Task: estimate the DFT (PBEsol) result for ZrTiAg8 (space group C2/m) (remark: doubtful: it relaxed to a cell whose proportions differ from the given one's by over 8%).
Answer: formation enthalpy -0.02 eV atom⁻¹

Measurements on Cu2ZnSiS4 (wurtz-stannite, Pmn21) find a band gap of 3.1 eV (indirect, E parallel to c, extrapolated to 0 K).
Task: estimate the HSE06 hybrid DFT result for stannite Cu2ZnSiS4 (space group I-42m).
Answer: theoretical largest E_g near the Fermi energy 2.537 eV and theoretical occupied-unoccupied gap 2.537 eV

Task: estimate the SOGGA result for a neutral Ca-on-Zn antisite (8-fold site) in Ca2Au3Zn6 (space group P31m) (33-atom cell).
Answer: N(E) within ~0.4 eV of E_F 0.404 states/eV per atom

Q: What does HSE06 hybrid DFT give for a F substitutional on O (F_{O}) (4-fold site) in KNaGdTaO5 (space group P4/nmm) (on 1 of 20 sublattice sites) (remark: doubtful: it includes the strain energy of another functional's geometry)?
A: The energy of substitution is 1.30 eV.

Task: estimate the r2SCAN meta-GGA result for a neutral vacancy on the Pt sublattice (V_{Pt}) (site 3 of 4) in Pt4CuAl7 (space group R3m) (supercell of 48 atoms).
Answer: N(E) within ~0.4 eV of E_F 0.366 states/eV per atom

Task: estimate the HISS result for the (001) facet of ordered Rb0.5Li0.5Br (space group P4/nmm) (t_film = 9.6 Å).
Answer: theoretical smallest direct gap 5.909 eV

Q: What does DFT-LDA give for a neutral vacancy on the Se sublattice (V_{Se}) (site 4 of 8) in ordered CuGa0.75Al0.25Se2 (space group P1) (32-atom supercell, elemental reference states) (remark: doubtful: it includes the strain energy of another functional's geometry)?
A: The ΔE_f is 3.14 eV.

Q: What does WC give for a neutral N vacancy (site 1 of 2) in La3Si2N3O4 (space group I-4m2) (48-atom cell, from the pure elements) (remark: doubtful: it includes the strain energy of another functional's geometry)?
A: The ΔE_f is 3.53 eV.

Task: estimate the WC result for WPt2 (space group Cmcm) (remark: doubtful: it includes the strain energy of another functional's geometry).
Answer: formation enthalpy -0.36 eV atom⁻¹

Q: What does PBEsol+D3(BJ) give for the (100) facet of InAlTe3 (space group P21/c) (t_film = 12.4 Å)?
A: The valence band maximum below the vacuum level is 5.28 eV.

Task: estimate the DFT (PBEsol) result for Sn substituting for As in a sheet of Co2AsTe2 (1 in 7).
Answer: energy of substitution 0.48 eV

Task: estimate the PET-OMAD-S (machine-learned potential) result for the (110) surface of TiRu2Ge (space group Fm-3m) (10.6 Å film).
Answer: surface energy γ 2.37 J/m^2

Q: What does r2SCAN meta-GGA give for a neutral vacancy on the O sublattice (V_{O}) (next to 3 Al) in ordered In1.5Al0.5O3 (space group P-6m2) (30-atom supercell, elemental reference states)?
A: The ΔE_f is 6.07 eV.

Task: estimate the rVV10 result for a neutral Sn-on-Ti antisite (site 2 of 2) in Ti2Sn3S8Se2 (space group P3m1) (45-atom cell).
Answer: total spin moment per cell 0.099 μ_B and largest atomic spin magnetic moment 0.030 μ_B

Q: What does r2SCAN meta-GGA give for the (10-11) facet of La2Pd6In (space group P-3m1) (t_film = 3.9 Å)?
A: The N(E) within ~0.2 eV of E_F is 0.509 states/eV per atom.

Task: estimate the rMS-RPBEl result for a Zr substitutional on Sn (Zr_{Sn}) in fluorite-type PtSn2 (on 1 of 16 sublattice sites).
Answer: N(E) within ~0.4 eV of E_F 0.355 states/eV per atom